First-principles data

| compound | symmetry | system | method | remark | result |
|---|---|---|---|---|---|
| monoclinic Ag2HgSiTe3Se | Cm | Te monovacancy (V_{Te}), Wyck. 2a, frac. coords. 0.32 0 0.79 | r2SCAN+rVV10 with HSE06 band edges | further charges may be stable | E_ZPL (electron capture, initial charge +2) 0.57 eV; relaxation energy E_rel (electron capture, initial charge +2) 0.35 eV; mean energy of the phonons coupled to electron capture by a center of charge +2 7 meV; lower bound on the HR factor for electron capture at charge +2 51.0; classical barrier for electron capture by multiphonon emission at a center of charge +2 0.04 eV |
| spinel ZnAl2S4 | - | Fe substituting for Zn (Fe_{Zn}) | r2SCAN with HSE06 band edges | - | E_ZPL (electron capture, initial charge +1) 2.11 eV; relaxation energy E_rel (electron capture, initial charge +1) 0.27 eV; mean energy of the phonons coupled to electron capture by a center of charge +1 48 meV; lower bound on the HR factor for electron capture at charge +1 5.7; classical barrier for electron capture by multiphonon emission at a center of charge +1 3.05 eV; luminescence peak if a centre of charge +1 captures an electron radiatively 1.83 eV |
| CdS | P63mc | Cd vacancy, site 2b at 1/3 2/3 0.25 | r2SCAN+rVV10 with HSE06 band edges | further charges may be stable | E_ZPL (electron capture, initial charge -1) 0.95 eV; relaxation energy E_rel (electron capture, initial charge -1) 0.44 eV; mean energy of the phonons coupled to electron capture by a center of charge -1 18 meV; lower bound on the HR factor for electron capture at charge -1 24.0; classical barrier for electron capture by multiphonon emission at a center of charge -1 0.15 eV; luminescence peak if a centre of charge -1 captures an electron radiatively 0.51 eV |
| monoclinic Ba2SiSe4 | P2_1/m | K substituting for Ba (K_{Ba}), reduced coordinates (0.3, 0.25, 0.58), position 2e | r2SCAN+rVV10 with HSE06 band edges | further charges may be stable | E_ZPL (electron capture, initial charge 0) 2.57 eV |